GFN1-xTB (tight binding) run on SiC3 [Fmm2, orthorhombic] (remark: doubtful) finished: mean electron mass = 0.78 m_e
vdW-DF-cx run on Sn5S7Se3 [Cm] finished: mean electron mass = 0.32 m_e
GGA-PBEsol run on Ba2Sr3Ta2Nb2O15 [P3m1, trigonal] finished: mean electron mass = 0.76 m_e
rev-vdW-DF2 run on ordered W0.5Mo0.5O3 [Pm, monoclinic], 2D form, 1-layer-thick film finished: mean electron mass = 0.50 m_e
r²SCAN run on ScGa3O6 [R3, rhombohedral] finished: mean electron mass = 0.33 m_e
LDA run on ordered Mg0.6Zn0.4O [C2/m, monoclinic] finished: mean electron mass = 0.29 m_e
PBE+D3(BJ) run on BiSb3Se2Te4 [Cm, monoclinic], 2D form, 1-layer-thick film finished: mean electron mass = 0.10 m_e
GGA-PBE run on ordered Al0.375Ga0.625As [Cm, monoclinic] finished: mean electron mass = 0.05 m_e
PBE+D3(BJ) run on NbOBrI [C2] (remark: doubtful) finished: mean electron mass = 0.63 m_e
GGA-PBEsol run on In2ScGaAl4O12 [P1] finished: mean electron mass = 0.34 m_e
optB86b-vdW run on ordered Mg0.5Zn0.25Cd0.25Cl2 [P-1, triclinic] finished: mean electron mass = 0.45 m_e
rev-vdW-DF2 run on Ba2LaSbO6 [C2/m] finished: mean electron mass = 0.60 m_e
LDA run on InAlO3 [R3c] finished: mean electron mass = 0.31 m_e
r²SCAN run on Ga4Lu3InO12 [R3, rhombohedral] finished: mean electron mass = 0.31 m_e
r²SCAN run on In2GaB3Al2P8 [Pm] finished: mean electron mass = 0.49 m_e
rev-vdW-DF2 run on PbBi2Se4 [R-3m, rhombohedral] finished: mean electron mass = 0.13 m_e